First-principles data

hexagonal lanthanum sesquioxide, germanium–germanium defect pair (Ge_{La}–Ge_{La}), charge 0, atom: Ge with 4 O at 1.76 to 1.82 Å, part of the defect by r2SCAN ΔSCF (remark: such values missed their lab check) → Ge 2p XPS chemical shift vs. Ge on the La site (q = +1) -0.20 eV, initial-state term of ΔE_B(Ge 2p) (reference: Ge on the La site, defect charge +1) -0.15 eV, final-state component of the Ge 2p CLS (vs. Ge_La with q = +1) -0.05 eV
pseudomorphic Si0.5Ge0.5/Si(001), Ge atom (bonded to 2 Si at 2.38 Å and 2 Ge at 2.42 to 2.44 Å; 4.4 Å from the defect's centre; 0.7 Å into the Si0.5Ge0.5 from the interface) at interstitial H (charge -1; 0.5 Å into the Si from the interface) in a stack by HSE06 ΔSCF (remark: atoms' shifts narrowly missed their lab check; one small model of the interface) → Ge 2p XPS peak shift towards higher binding energy from the mean peak position inside defect-free Si0.5Ge0.5 -0.22 eV
α-aluminum(III) oxide, hafnium–germanium defect pair (Hf_{Al}–Ge_{Al}), charge 0, atom: Ge with 3 O at 1.87 Å, part of the defect by HSE06 ΔSCF on r2SCAN geometries (remark: such values missed their lab check) → Ge 2p XPS chemical shift vs. Ge on the Al site (q = +1) -2.28 eV
nitrogen-containing GeO2 on the (001) surface of germanium, Ge atom (bonded to 1 F at 1.75 Å and 3 Ge at 2.40 to 2.44 Å; bonded to the added F; 1.1 Å into the Ge from the interface) at a Ge dangling bond (backed by three Ge) with added F (charge 0; 0.7 Å into the Ge from the interface) in a stack by PBEsol ΔSCF on HSE06 geometries (remark: atoms' shifts narrowly missed their lab check; one small model of the interface) → Ge 2p core-level binding-energy shift ΔE_B from the average peak position inside the pristine germanium 0.48 eV, initial-state contribution to the Ge 2p core-level shift relative to the mean line position inside the defect-free Ge 0.12 eV, Ge 2p final-state shift, referenced to the mean peak position in the interior of the pristine Ge 0.36 eV
film of SiO2 on (001) Si0.5Ge0.5 fully strained to Si, Ge atom (bonded to 2 Si at 2.41 to 2.58 Å and 2 Ge at 2.45 to 2.46 Å; 4.2 Å from the defect's centre; 7.7 Å into the Si0.5Ge0.5 from the other interface) at interstitial H (charge -1; 7.9 Å into the Si0.5Ge0.5 from the interface) in a stack by HSE06 ΔSCF (remark: atoms' shifts narrowly missed their lab check; one small model of the interface; the alloy is an ordered stand-in) → Ge 2p core-level shift (CLS) referenced to the same atom in the defect-free cell -0.73 eV
wurtzite aluminium nitride (space group P63mc), yttrium–germanium defect pair (Y_{Al}–Ge_{Al}), charge +1, atom: Ge with 4 N at 1.84 to 1.89 Å, part of the defect by r2SCAN ΔSCF (remark: such values missed their lab check) → Ge 2p XPS chemical shift vs. Ge on the Al site (q = +1) -0.10 eV, initial-state term of ΔE_B(Ge 2p) (reference: Ge on the Al site, defect charge +1) -0.07 eV, final-state component of the Ge 2p CLS (vs. Ge_Al with q = +1) -0.03 eV
film of SiO2 on (001) Si0.75Ge0.25 fully strained to Si, Ge atom (bonded to 3 Si at 2.38 to 2.41 Å and 1 Ge at 2.43 Å; 4.8 Å from the defect's centre; 6.2 Å into the Si0.75Ge0.25 from the interface) at interstitial H (charge -1; 8.7 Å into the Si0.75Ge0.25 from the interface) in a stack by r2SCAN ΔSCF on HSE06 geometries (remark: atoms' shifts narrowly missed their lab check; one small model of the interface; the alloy is an ordered stand-in) → Ge 2p XPS peak shift towards higher binding energy from the mean peak position inside defect-free Si0.75Ge0.25 -0.34 eV
beta-gallium sesquioxide, indium–germanium defect pair (In_{Ga}–Ge_{Ga}), charge +1, on the Ga site with 4 O at 1.84 to 1.87 Å and the Ga site with 6 O at 1.94 to 2.07 Å, atom: Ge with 4 O at 1.76 to 1.78 Å, part of the defect by r2SCAN ΔSCF (remark: such values missed their lab check) → Ge 2p XPS chemical shift vs. Ge on the Ga site (q = +1) -0.01 eV, initial-state term of ΔE_B(Ge 2p) (reference: Ge on the Ga site, defect charge +1) -0.01 eV, final-state component of the Ge 2p CLS (vs. Ge_Ga with q = +1) 0.00 eV
diamond-cubic germanium, oxygen–gallium defect pair (O_{i}–Ga_{Ge}), at the measured lattice, charge -1, atom: Ge with 1 O at 1.81 Å, 1 Ga at 2.41 Å and 2 Ge at 2.42 Å, 1.8 Å from the defect by PBEsol ΔSCF on r2SCAN geometries (remark: such values missed their lab check; one k-point can split like atoms by about 0.3 eV; it made Ge-O's shifts about four times too small) → E_B(Ge 2p) − E_B(Ge 2p, perfect crystal) -0.32 eV
hexagonal gallium mononitride, germanium–calcium defect pair (Ge_{Ga}–Ca_{Ga}), charge 0, atom: Ge with 4 N at 1.83 to 1.91 Å, part of the defect by r2SCAN ΔSCF (remark: such values missed their lab check) → Ge 2p XPS chemical shift vs. Ge on the Ga site (q = +1) -0.54 eV, initial-state term of ΔE_B(Ge 2p) (reference: Ge on the Ga site, defect charge +1) -0.54 eV, final-state component of the Ge 2p CLS (vs. Ge_Ga with q = +1) 0.00 eV
HfO2 film on the Ge(001) substrate, Ge atom (bonded to 3 Ge at 2.50 to 2.54 Å; 0.0 Å from the defect's centre; 0.2 Å into the Ge from the interface) at a Ge dangling bond (backed by three Ge) (charge -1; 0.2 Å into the Ge from the interface) in a stack by PBEsol ΔSCF on HSE06 geometries (remark: atoms' shifts narrowly missed their lab check; one small model of the interface; includes a wider rearrangement of the stack) → Ge 2p core-level binding-energy shift ΔE_B from the average peak position inside the pristine germanium -1.01 eV, initial-state contribution to the Ge 2p core-level shift relative to the mean line position inside the defect-free Ge -0.98 eV, Ge 2p final-state shift, referenced to the mean peak position in the interior of the pristine Ge -0.03 eV
C-type yttrium sesquioxide, germanium–fluorine defect pair (Ge_{Y}–F_{O}), charge 0, on the Y site with 6 O at 2.28 Å, atom: Ge with 3 O at 1.95 to 2.04 Å, part of the defect by r2SCAN ΔSCF (remark: such values missed their lab check) → Ge 2p XPS chemical shift vs. Ge on the Y site (q = +1) -1.49 eV, initial-state term of ΔE_B(Ge 2p) (reference: Ge on the Y site, defect charge +1) -1.40 eV, final-state component of the Ge 2p CLS (vs. Ge_Y with q = +1) -0.09 eV